First-principles data

low-temperature orthorhombic NaCN (space group #59), (001) facet, 19.4 Å film
functional: MS1
electron affinity: 2.38 eV

CsHg2InSe4 (space group I222), (100) surface, 13.7 Å film
functional: SOGGA
electron affinity: 3.52 eV

CuC4N2H4Cl2, Cd substituting for Cu in a sheet, 1 in 4
functional: HSEsol
electron affinity: 3.86 eV

AgInSe$_2$, (11$\bar{2}$0) slab, about 9 Å thick (on the ordered crystal's own axes)
functional: HISS
remark: doubtful: this k-mesh is coarse for a metal
electron affinity: 4.52 eV

CdZnSSe (space group #6), (010) facet, 6.0 Å film
functional: DFT-r2SCAN
electron affinity: 3.67 eV

SrHgO$_2$, (11$\bar{2}$0) slab, about 12 Å thick, with Mg for the outermost Hg
functional: DFT-r2SCAN
electron affinity: 1.95 eV

LiPoO2Br (space group P21/m), (001) surface, 21.5 Å film
functional: DFT-HSE06
electron affinity: 3.68 eV

MgPb$_2$SSe$_2$ (space group #44), (010) facet, 8.8 Å film
functional: DFT-PBEsol
electron affinity: 3.58 eV

Ba$_2$AuO$_2$I (space group #166), (11$\bar{2}$0) facet, 4.3 Å film
functional: BEEF-vdW
electron affinity: 2.08 eV

Sr2Zn2GeSn (space group P-6m2), (11-20) surface, 4.5 Å film
functional: DFT-r2SCAN
electron affinity: 2.75 eV

SrThCl$_6$ (space group #148), (10$\bar{1}$0) facet, 9.8 Å film
functional: SOGGA
electron affinity: 4.02 eV

CeY$_3$S$_6$ (space group #11), (010) facet, 5.9 Å film
functional: DFT-HSE06
remark: doubtful: this k-mesh is coarse for a metal
electron affinity: 3.25 eV

SnTeS$_4$ (space group #10), atomically thin sheet, 1 layer
functional: r2SCAN+D3(BJ)
electron affinity: 5.09 eV

Cs2RhF4Cl2 (space group I4/mmm), (100) surface, 3.5 Å film
functional: PBEsol+SOC
electron affinity: 5.62 eV

InSbS$_4$ (space group #10), atomically thin sheet, 3 layers
functional: r2SCAN+rVV10
electron affinity: 6.02 eV

PtSiS (space group #29), (100) facet, 11.5 Å film
functional: DFT-HSE06
remark: doubtful: the k-points may have missed a band edge, or a crossing of bands
electron affinity: 4.65 eV

CeCo2Ge2 (100) (space group I4/mmm), 4.0 Å film
functional: PBEsol+SOC
electron affinity: 4.05 eV

SrMoO4 (space group P21/c), (001) surface, 10.5 Å film
functional: DFT-HSE06
electron affinity: 2.70 eV

Bi2SSeI2, Cl substituting for I (site 2 of 2) in a sheet, 1 in 12
functional: BLYP
remark: doubtful
electron affinity: 4.16 eV

YHBrI, neutral missing H atom ($\mathrm{v_{H}}$) in a sheet, 36-atom cell
functional: DFT-PBEsol
remark: doubtful
electron affinity: 3.41 eV

CdZnO2 (space group Pna21), (100) surface, 11.8 Å film
functional: DFT-PBEsol
electron affinity: 5.22 eV

SnGeBi$_4$Te$_8$, atomically thin sheet
functional: DFT-r2SCAN
electron affinity: 4.23 eV

Cd$_2$HgSSe$_2$ (space group #156), (11$\bar{2}$0) facet, 10.6 Å film
functional: DFT (LDA)
electron affinity: 4.72 eV

TaAsO$_5$, (100) slab, about 10 Å thick (on the ordered crystal's own axes), with Se for the outermost O
functional: DFT (LDA)
electron affinity: 4.97 eV

TlCdAsBr$_6$ (space group #149), (11$\bar{2}$0) facet, 3.5 Å film
functional: DFT-r2SCAN
electron affinity: 4.31 eV

AgBSe$_2$ (space group #122), (110) facet, 6.0 Å film
functional: r2SCAN+D3(BJ)-ATM
electron affinity: 3.72 eV

CuHfNS (space group R-3m), (11-20) surface, 7.2 Å film
functional: DFT-PBEsol
electron affinity: 4.27 eV

YAlO$_3$, (010) slab, about 11 Å thick (on the ordered crystal's own axes), with Se for the outermost O
functional: DFT-PBEsol
electron affinity: 4.55 eV

Ca$_2$In$_2$S$_5$ (space group #164), atomically thin sheet, 2 layers
functional: HSE06+D3
electron affinity: 4.48 eV

Ba$_2$HfOS$_3$ (space group #71), (010) facet, 12.4 Å film
functional: TM
electron affinity: 2.76 eV

scheelite-type CaMoO$_4$, (001) facet, 5.7 Å film
functional: HSE06@PBE
electron affinity: 3.01 eV

Ga$_3$NPAs (space group #44), (010) facet, 5.5 Å film
functional: DFT-r2SCAN
electron affinity: 4.63 eV